DFT results

formula	system	functional	remark	result
an isolated pair of neutral C and Sr atoms	lowest electronic state found, relative to the separate atoms	scalar-relativistic ωB97M-V	not checked against measurements	potential energy of interaction with the atoms 0.9 Å apart 68.53 eV; potential energy of interaction with the atoms 1 Å apart 41.19 eV; potential energy of interaction with the atoms 1.1 Å apart 24.85 eV; potential energy of interaction with the atoms 1.2 Å apart 15.15 eV; potential energy of interaction with the atoms 1.3 Å apart 9.322 eV; potential energy of interaction with the atoms 1.4 Å apart 5.700 eV
the gas-phase dissociative ionization e⁻ + Zr(NHMe)4 → Zr(NHMe)3⁺ + NHMe + 2 e⁻	-	B2GP-PLYP-D3(BJ)//ωB97X-D3(BJ)	not checked against measurements	minimum energy thermochemically required for the reaction at 0 K 9.29 eV
LiF(100) surface	reaction Li* + F* + HCl(g) → LiCl* + HF(g) at a top Li atom (originally bonded to 5 F), A = 1.18 nm² per surface cell	RPBE//r2SCAN+rVV10	not checked against measurements	ligand-uptake reaction energy 0.45 eV
electron-impact ion-pair formation from gas-phase PtF2 giving PtF⁺ and F⁻	-	CCSD(T)//ωB97X-D3(BJ)	not checked against measurements; a ground state's spin is unsure	minimum energy thermochemically required for the reaction at 0 K 11.15 eV